First-principles data

Crystal	Case	Functional	Remark	Minority-channel W d-level centroid in the conduction band, E − E$_{VBM}$ [eV]	Bottom of the W d level in the conduction band in the minority-spin channel, referenced to the valence band maximum [eV]	top of the spin-minority W d states lying in the conduction band relative to the valence band maximum [eV]	Electron filling of the minority-spin tungsten d level within the conduction band [%]	W character of the minority-spin W d resonance in the conduction band [%]
Zn$_2$SnO$_4$ (P$_{4122}$):W_Sn 25%, 3.1×10²¹ cm⁻³	neutral dopants in a periodic supercell, undoped r2SCAN lattice parameters, without SOC	LAK on r²SCAN geometries	not checked against measurements; dopant states pin the Fermi level, so the carrier count is an estimate	5.13	4.49	5.96	0.0	62
rutile GeO2 (P42/mnm) with W on 2.08% of the Ge sites (7.5×10²⁰ cm⁻³)	periodic array of neutral dopants, at the undoped r2SCAN lattice, site symmetry mmm, no spin-orbit coupling	LAK on r²SCAN geometries	not checked against measurements; another form is close in energy, and other methods may prefer it	4.85	4.44	5.42	0.0	60